We ran r2SCAN on Sc2Ni9Ir [P-6m2] and found that its total magnetic moment per atom is 0.4 μB per atom.
When CsAl3Si2F18 [P3m1, #156] is calculated with r2SCAN, the total magnetic moment per atom is 0.0 μB per atom.
When In4GaO6(PO4) [P-1, #2] is calculated with r2SCAN, the total magnetic moment per atom is 0.0 μB per atom.
We ran r2SCAN on Gd2Y3Sc27O48 [R-3, #148] (remark: the magnetic order is undecided) and found that its total magnetic moment per atom is 0.2 μB per atom.
We ran r2SCAN+rVV10 on KLa3TeSe2 [P4/nmm] and found that its total magnetic moment per atom is 0.0 μB per atom.
We ran r2SCAN+rVV10 on KLiSbH [P4/nmm, #129] and found that its total magnetic moment per atom is 0.0 μB per atom.
When Ge3N4 [P-6, #174] is calculated with r2SCAN, the total magnetic moment per atom is 0.0 μB per atom.
When K2SrAl4Si4 [I4/mmm] is calculated with r2SCAN, the total magnetic moment per atom is 0.0 μB per atom.
We ran r2SCAN on ZrInB [R-3m, #166] and found that its total magnetic moment per atom is 0.0 μB per atom.
We ran HSEsol on CsNa2Ge3S6 [P-1] and found that its total magnetic moment per atom is 0.0 μB per atom.
We ran r2SCAN on Na9CaZr24N36 [Pm, #6] and found that its total magnetic moment per atom is 0.0 μB per atom.
We ran r2SCAN on KLi2P [Pmmn] and found that its total magnetic moment per atom is 0.0 μB per atom.
When LiSi6N4 [Cc] is calculated with r2SCAN, the total magnetic moment per atom is 0.0 μB per atom.
We ran r2SCAN on Sc2Se3 [Fddd] and found that its total magnetic moment per atom is 0.0 μB per atom.
When CuW2N3 [P-6m2, #187] is calculated with r2SCAN, the total magnetic moment per atom is 0.0 μB per atom.
We ran r2SCAN on MnAlN2 [P3m1, #156] (remark: the magnetic order is undecided) and found that its total magnetic moment per atom is 0.0 μB per atom.
We ran r2SCAN+rVV10 on MgGeTa2Mo2O12 [Cmmm, #65] and found that its total magnetic moment per atom is 0.0 μB per atom.
We ran r2SCAN on CdGa2GeN4 [I-42m, #121] and found that its total magnetic moment per atom is 0.0 μB per atom.
When CuInSe2 [P-4m2] is calculated with r2SCAN+rVV10, the total magnetic moment per atom is 0.0 μB per atom.
We ran r2SCAN on WIrPt2 [I-4m2] and found that its total magnetic moment per atom is 0.0 μB per atom.
When RbNaCa2I6 [C2/m, #12] is calculated with r2SCAN+rVV10, the total magnetic moment per atom is 0.0 μB per atom.
When TaHO2 [R3m, #160] is calculated with r2SCAN+rVV10, the total magnetic moment per atom is 0.0 μB per atom.
We ran r2SCAN on Ac3Cu4Si4 [Pmmn] and found that its total magnetic moment per atom is 0.0 μB per atom.
When CsBaHfTaO6 [Cmcm, #63] is calculated with r2SCAN, the total magnetic moment per atom is 0.0 μB per atom.